DFT results

At the DFT-PBEsol level, rock-salt scandium monoarsenide shows an electron-phonon coupling constant λ of 0.118 and an electrons' mean free path at 300 K of 27.72 nm.
According to DFT-r2SCAN, W3Ag (Pm-3m) has a density of states within about 0.2 eV of the Fermi level of 0.502 states/eV per atom, a mean Fermi velocity of 6.758 10⁵ m/s, a Drude plasma energy (mean over directions) of 6.408 eV and a resistivity times mean free path, ρλ (mean over directions) of 8.712 10⁻¹⁶ Ω m².
According to DFT-r2SCAN, Re3Ga (Pm-3n, No. 223) has a calculated band gap of 0.00 eV.
At the LDA (VWN) level, Ni2C (I4/mcm, No. 140) (at the lattice parameters of Ni2B) shows a density of states within about 0.2 eV of the Fermi level of 0.533 states/eV per atom.
According to DFT-PBEsol, elpasolite dicesium sodium yttrium hexachloride has a Poisson's ratio (Hill average) of 0.268, a longitudinal speed of sound in a polycrystal of 3.335 km/s, a transverse speed of sound in a polycrystal of 1.876 km/s and an elastic Debye temperature of 199.5 K.
According to PET-OMAD-S (machine-learned potential), Ca2AsI (R-3m, No. 166) has a shear modulus (Hill average) of 19.46 GPa, a Young's modulus (Hill average) of 47.95 GPa, a highest zone-centre vibration of the computed cell of 220.1 cm⁻¹, a Poisson's ratio (Hill average) of 0.232, a longitudinal speed of sound in a polycrystal of 3.766 km/s and a transverse speed of sound in a polycrystal of 2.225 km/s.
According to DFT-PBEsol, WC-type molybdenum monophosphide (pressure: 4 GPa) has a lowest optical phonon at the zone centre (negative if imaginary) of 420.8 cm⁻¹, a resistivity from phonons at 300 K (in the basal plane) of 10.85 μΩ cm, a resistivity from phonons at 300 K (along c) of 7.852 μΩ cm, an electron-phonon coupling constant λ of 0.262 and an electrons' mean free path at 300 K of 11.79 nm.
At the DFT-PBEsol level, TiCoAs (F-43m, No. 216) (at the lattice parameters of TiCoSb) shows a mean electron mass of 3.08 electron masses.